Formula	Space group	Case	Functional	Result
Ni<sub>2</sub>MnFe	C2, No. 5	-	MEAM (force field)	transverse speed of sound in a polycrystal 2.763 km/s; elastic Debye temperature 407.8 K
ordered In<sub>0.8</sub>Ga<sub>0.2</sub>Te	Immm, No. 71	(001) surface plane, t<sub>film</sub> = 10.8 Å	PBEsol	surface energy 0.4 J/m2